DFT results

Formula  Space group  System  Functional  Remark  Result
BNU  Cmcm  (100) facet, 3.5 Å film  HSE06 hybrid DFT  -  theoretical band gap 0.00 eV
LaUAs2  P4/mmm  (110) surface, 8.8 Å film  DFT (PBEsol)  -  surface energy 0.83 J m-2
D019 SnTi3  P63/mmc  (10-11) facet, 3.4 Å film  DFT (PBEsol)  -  surface energy 2.02 J m-2
Mn13Si3  Pm-3m  neutral silicon on the manganese site (Si_Mn) (site 2 of 4), 32-atom cell, Si-rich  r2SCAN meta-GGA  doubtful: it includes the strain energy of another functional's geometry  E_f -2.77 eV
CoIr2Ru  -  slab cut parallel to the (100) plane, about 8 Å thick ({110} on the underlying tetragonal axes)  DFT-LDA  -  theoretical band gap 0.00 eV
AuBi2CuTe6  Cm  -  PET-OMAD-S+D3(BJ) (machine-learned potential)  -  highest zone-center phonon frequency of the computed cell 197.7 cm^-1; mixing enthalpy with respect to Cmc21 CuBiTe3 and Cmc21 AuBiTe3 0.294 meV per atom
Cu2Pd2Sn  C2/m  nickel atom occupying a palladium lattice site (Ni_Pd), 1 in 12  HSE06 hybrid DFT  -  near-Fermi-level density of states (DOS, window half-width ≈ 0.4 eV) 0.296 states/eV per atom
F6RaSn  R-3  (11-20) facet, 7.6 Å film  HISS+SOC  -  electron affinity χ 3.00 eV
PtNiZn3  C2/c  -  MACE-MPA-0 (machine-learned potential)  -  V/N 13.6 Å^3/atom
CrB-type ScSi  -  bismuth atom occupying a scandium lattice site (Bi_Sc), 25% Bi  r2SCAN meta-GGA  -  cell length a 4.086 angstrom; lattice parameter b 10.39 angstrom; unit-cell parameter c 3.712 angstrom; average of the 7 shortest interatomic distances from the doping site 3.022 angstrom; relative change in volume per atom 8.916 %
LaAuAlGa5  P4mm  -  DFT (PBEsol)  -  enthalpy of formation -0.42 eV/atom
AlAsInP  R3m  neutral aluminum on the phosphorus site (Al_P) (next to 1 Al and 3 In), 32-atom cell  r2SCAN meta-GGA  doubtful  total magnetic moment per cell 0.225 μB; maximum site-projected spin moment 0.019 μB
C2NbTa  P2/m  neutral carbon vacancy defect (Vac_C) (site 3 of 4), 24-atom cell, from the pure elements  PET-OMat-S (machine-learned potential)  -  E_f 0.15 eV
V6AlFeN2  Amm2  -  MACE-MPA-0 (machine-learned potential)  -  enthalpy of formation -0.60 eV/atom
Sc12SbAsSe10  C2/m  -  PET-OMat-S (machine-learned potential)  -  enthalpy of formation -1.52 eV/atom
Ca4ClIN2  R-3m  carbon atom occupying a nitrogen lattice site (C_N), 1 in 8  DFT (PBEsol)  -  total magnetic moment per cell 1 μB; maximum site-projected spin moment 0.604 μB